{"compound": "SiH2Cl2 adsorbed on amorphous SiO2 with 2.1 OSiMe3 and 2.1 OH per nm²", "system": "coverage 0.69 per nm², intact", "method": "r2SCAN+rVV10", "remark": "not checked against measurements; distant slab atoms move, so it may depend on the cell's size; one small patch, and a learned potential made the glass; the surface is metastable, as it has a lower form", "adsorption energy (negative if bound) [eV]": -0.47}